DFT results

Crystal & Symmetry & System & Functional & Remark & Result \\
\hline
Si(100)-(2×1) slab with one OH at the same end of every dimer in a row and one H at the opposite end & - & intact adsorbed acetic acid, coverage 0.85 per nm² & r2SCAN on r2SCAN+rVV10 geometries & at best metastable, as a reacted form is lower & ΔE_vac relative to the adsorbate-free surface -0.09 eV \\
O⁺ fragment ion production via e⁻ + MoO2Cl(NH2) → MoOCl(NH2) + O⁺ + 2e⁻ in the gas phase & - & - & r2SCAN-D4//ωB97X-D3(BJ) & not checked against measurements; a ground state's spin is unsure & 0 K thermochemical threshold energy 20.45 eV \\
NiSi & No. 62 & Mg diffusion by exchange with a vacancy, on Si's site, paired with a vacancy of Si, axes b < a < c & PBEsol on r2SCAN geometries & not checked against measurements & binding energy of the solute–vacancy pair (positive values mean binding) 0.04 eV \\
gas-phase reaction ZnH(NEtMe) → ZnH(NHMe) + C2H4 & - & - & CCSD(T)//PBE0-D3(BJ) & not checked against measurements & enthalpy change of the reaction at 298 K 83.4 kJ mol⁻¹ \\